Calculated properties

* MoSeTe (space group P1): r²SCAN+D3(BJ) cell volume per atom 23.6 A^3/atom
* Cr3Mo5 (space group Im-3m): PBEsol DOS within ~0.2 eV of E_F 0.673 states/eV per atom, Hill shear modulus 119.2 GPa, polycrystalline Young's modulus (Hill) 312.7 GPa, elastic modulus C11 491.9 GPa, elastic modulus C12 168.4 GPa, elastic modulus C44 97.05 GPa
* GeTiO3 (space group P4mm): PBEsol (remark: doubtful) CBM effective mass 1.17 m_0
* CuMnS2 (space group P63/mmc): TASK DOS within ~0.2 eV of E_F 0.328 states/eV per atom, spin polarization near the Fermi level 82.97 %, largest local spin magnetic moment μ_spin 3.778 μB
* Co5Pd3 (space group Pmm2): TASK DOS within ~0.2 eV of E_F 0.749 states/eV per atom, spin polarization near the Fermi level -69.24 %, largest local spin magnetic moment μ_spin 2.143 μB
* InGeSb (space group Cm): optB86b-vdW DOS within ~0.2 eV of E_F 0.401 states/eV per atom
* Fe3Ti2W (space group P4/mmm): MACE-MPA-0 (machine-learned potential) cell volume per atom 13.1 A^3/atom
* Cu2InNaSe4Ti (space group P-42m): r2SCAN (remark: doubtful) harmonic mean of the directional hole effective masses 0.832 m_0
* TiNb4 (space group C2/m): PET-OMat-S (machine-learned potential) lowest zone-centre optic mode frequency (negative when imaginary) 93.96 cm-1
* Ag5MgP (space group P4/mmm): WC (remark: doubtful: it includes the strain energy of another functional's geometry) E_form 0.00 eV per atom
* Fe6Ga2N (space group P4/mmm), +2.4% biaxial strain in (001), no Poisson relaxation: SevenNet-l3i5 (machine-learned potential) strain energy per atom 18.64 meV atom⁻¹, mean in-plane stress (negative in compression) 10.60 GPa
* Hf2GaN (space group R-3m): MACE-MPA-0 (machine-learned potential) bulk modulus 143 GPa